formula & symmetry & case & functional & remark & result \\
\hline
Li8Ge & I4/mmm & - & RPA@r2SCAN & - & energy of formation -0.1 eV/atom \\
VC & P-6m2 & - & DFT (r2SCAN) & - & longitudinal speed of sound in a polycrystal 9.442 km/s; transverse speed of sound in a polycrystal 5.342 km/s; elastic Debye temperature 841.3 K \\
La4PdAuSn8 & Cm & - & SOGGA & doubtful: it includes the strain energy of another functional's geometry & energy of formation -0.8 eV/atom \\
Ti3AsO2 & P-3m1 & - & HISS & - & theoretical band gap 0.0 eV \\
MgBe2Zn2S5 & R3m & -1% biaxial strain in the (10-10) plane & hybrid DFT (HSE06) & - & theoretical band gap 3.9 eV \\
Mg3Cu4Al & I4/mmm & - & DFT (r2SCAN) & - & energy of formation -0.1 eV/atom \\
FeAu4Cu3 & Pmmm & - & PET-OMat-S (machine-learned potential) & - & volume 15 Å³/atom \\
IrNiCu3Al5 & Cm & - & vdW-DF-C09 & - & density of states within about 0.2 eV of the Fermi level 0.311 states/eV per atom \\
Ta2V2CrRh & P-1 & - & hybrid DFT (HSE06) & - & theoretical band gap 0.0 eV \\
La2SnO2 & I4/mmm & - & hybrid DFT (HSE06) & - & energy of formation -2.6 eV/atom \\
HgGaSbS & R3m & - & PBEsol+D3(BJ) & without LO-TO splitting & top optical phonon 332 cm-1 \\
FeNiSi & P63/mmc & - & DFT-PBEsol & - & lattice constant a 3.894 Å; lattice constant c 4.881 Å; density 7.390 g/cm³; mean distance to the nearest neighbour 2.312 Å \\